interstitial O at the coincidence interface of B20 CoSi(001) with two sheets of graphene, interfacial area of 0.77 nm² per solute, 4:15 surface-cell matching, rotated 15°, strains of 0.8% and -3% applied to the graphene by r2SCAN+rVV10 (remark: not checked against measurements; an idealized interface, with no sites tried inside the graphene; may not be fully relaxed; the host has moments that may be an artifact; the interface was relaxed in a higher electronic state) → E_seg^FS, interstitial solute from bulk CoSi to the CoSi fracture surface (negative = bound) -4.07 eV
the reaction SiH3SiH2SiH2* → SiH3SiH2* + SiH2* on Si-terminated NbSi2(10-12) by harmonic transition-state theory on RPBE//rev-vdW-DF2 → base-10 logarithm of the forward reaction rate constant in s⁻¹ at 200 °C 11.0, base-10 logarithm of the forward reaction rate constant in s⁻¹ at 300 °C 11.6, base-10 logarithm of the forward reaction rate constant in s⁻¹ at 400 °C 11.9, log10 of the site-normalized backward rate constant in s⁻¹ at unit coverages, 300 °C 6.9
α-cristobalite SiO2(101) with 4.9 single silanols per nm², etch step (*CH2)2(*O)SiF + H(g) → (*CH2)(*O)SiF• + *CH3 (H• breaking the Si-C back bond, from the C side; CH2 in place of two of the site's O neighbours), 1.63 nm² cell by r2SCAN+rVV10 (remark: not checked against measurements) → pre-reaction adsorption energy, negative for a bound state -0.08 eV
amorphous In-Ga-Zn oxide (In:Ga:Zn = 1:3:2), O atom (bonded to 2 Ga and 1 Zn; 3.53 Å from the defect) at an O vacancy (charge +2; the missing O was bonded to 2 Ga and 1 Zn; nearest metals Ga at 2.3 Å, Zn at 2.7 Å, Ga at 3.2 Å, Ga at 3.4 Å and Zn at 3.5 Å) by r²SCAN (remark: not checked against measurements; a learned potential made the glass; without the cell's charged background, about 0.2 eV higher per unit of positive charge; with the core hole its sign may differ) → initial-state chemical shift of the O 1s binding energy from its mean in the defect-free film 0.03 eV, initial-state O 1s core-level binding energy shift relative to the same atom in the defect-free structure 0.40 eV
a 2-atom Pt cluster on W(110), lowest form found, unreacted with the surface by GGA-PBEsol (remark: the same calculation in r2SCAN+rVV10 missed its lab check; the program warned about an electronic state) → average binding energy per atom of the supported cluster, free-atom reference (positive = bound) 7.14 eV
AlRh in Pm-3m, No. 221, F(i) migration, HF and H2 partial pressures of 1 bar each, dilute-solution approximation, compound formation neglected by RPBE + harmonic transition-state theory on rescaled r2SCAN geometries and vibrations (remark: not checked against measurements) → base-10 logarithm of the permeability in atoms per meter per second at 100 °C -39.8, base-10 logarithm of the permeability in atoms per meter per second at 400 °C -14.1, base-10 logarithm of the permeability in atoms per meter per second at 800 °C -2.1
interstitial H in amorphous Ga-Zn oxide (Ga:Zn = 1:2), charge -1, with H bonded to Ga at 1.52 Å, and 2.26 Å from the nearest O by r²SCAN (remark: a learned potential made the glass; this method's wavenumbers just missed their lab check) → highest H vibrational frequency in the harmonic approximation 2093 cm⁻¹, QTAIM charge of H -0.33 e
H-covered Ge(111), reaction PH3(g) + H* → PH2* + H2(g) (exchange with a surface group; the two bonds swap partners) at a surface Ge atom, 1.25 nm² cell by transition-state theory on RPBE//r2SCAN+rVV10 (remark: not checked against measurements) → log10(rate/s⁻¹) per free site from the gas at 1 Torr, 300 °C -15.5, log10(rate/s⁻¹) per free site from the gas at 1 Torr, 400 °C -12.7, log10(rate/s⁻¹) per free site from the gas at 1 Torr, 500 °C -10.6
TiO2 (anatase, 8 f.u.) with La on 1 of the Ti sites and 1 Li in interstitial positions, most favorable arrangement found, no external stress by HSE06 on r2SCAN+rVV10 geometries (remark: the same calculation in r2SCAN+rVV10 missed its lab check; the rutile cell is partly reconstructed; these methods wrongly put other TiO2 phases below rutile) → energy relative to rutile -69.3 meV per formula unit
a-Si3N4 with an areal density of 4.3 per nm² for NH2 and 4.3 per nm² for NH, reaction N-H* + MoCl5 → N-MoCl4* + HCl at a full inhibitor layer of CF3C2H4SH (bound by CF3C2H4SH + NH2* → C3H4SF3* + NH3; 3.4 per nm²), less one molecule per cell,, cell footprint 1.16 nm², gas pressure set to 10 Pa by transition-state theory on HSE06-D3(BJ)//r2SCAN+rVV10 (remark: not checked against measurements; from a constrained structure, not a true saddle; its edge-sharing tetrahedra may be unusually reactive; one patch of a glass that a learned potential made; the reference layer relaxed to a lower form; the slab has a lower form; with estimated vibrations) → Arrhenius activation energy referenced to the adsorbed state at 400 °C 0.84 eV, lg(k/s⁻¹) for the reaction starting from the adsorbed state, 400 °C 6.2, decadic logarithm of the reaction probability per incident molecule at 400 °C -4.0
the gas-phase reaction Ta(SiH3)Cl4 → Ta(SiH3)Cl3 + Cl by PBE0-D3(BJ) → bond dissociation enthalpy (BDE) at 298 K 376.3 kJ mol⁻¹, entropy of reaction at 298 K and 1 bar 140 J/(mol K)
germanium dangling bond back-bonded to three germanium atoms near the interface of SiO2 with Ge(001), 0.7 Å into the Ge from interface 1, total charge 0, reaction: Ge• + HF → Ge-F + H by HISS + transition-state theory with a kT/h prefactor (remark: one path at one site in one model; the released atom ends up bonded, not free; an end point may not be fully relaxed; not checked against measurements) → common logarithm of the forward rate coefficient in s⁻¹, with zero-point correction, at 125 °C -9.9, common logarithm of the forward rate coefficient in s⁻¹, with zero-point correction, at 400 °C -0.4, log10 of the backward rate constant in s⁻¹, including ZPE correction, at 125 °C -3.0, log10 of the backward rate constant in s⁻¹, including ZPE correction, at 400 °C 3.7
ZnGaInO4 in P2/m, No. 10, (H(i) + O(i)) complex, cation-ordered structure, total magnetic moment 1 μB for q = 0 and 0 μB for q = -1 by HISS (remark: one charge is never the lowest (negative U); this method missed its lab check) → (0/-) acceptor level above the valence band 1.87 eV, (0/-) acceptor level below the conduction band 2.17 eV
reaction Ta((CH3)3CN)(NH3)* → Ta((CH3)3CN)(NH2)* + H* on N-terminated ε-TaN(10-11) by rev-vdW-DF2 (remark: this method puts whole depositions too far uphill) → ΔE_rxn (species adsorbed separately) -1.67 eV
polar orthorhombic (Pca21) ZrO2 with Y on 6.25% of the cation sites and F on 3.12% of the anion sites, mechanically free, single Zr30Y2O62F2 SQS, monodomain, long axis as 1, polarization as 3, sign of P taken from the fluorite reference by HSE (remark: not checked against measurements) → e33 -1.31 C/m², e31 -1.90 C/m², e32 -1.70 C/m², e15 -0.33 C/m², e24 0.62 C/m²
rutile GeO2 in P42/mnm, No. 136, point defect Cl(O), charge state +1, free-carrier scattering neglected, defect concentration 1 × 10²⁰ cm⁻³, directionally averaged by HSE06 (partly with r2SCAN force constants) + T-matrix and Boltzmann transport (remark: the same calculation in r2SCAN missed its lab check on dopants that give free carriers; the defect's scattering is probably a little low; rough, as an atom is too loosely held to be harmonic) → κ_lat at room temperature with boundary scattering (L = 20 nm) 13.7 W/mK, κ_lat at room temperature with boundary scattering (L = 100 nm) 23.7 W/mK, κ_lat at room temperature with boundary scattering (L = 1000 nm) 34.6 W/mK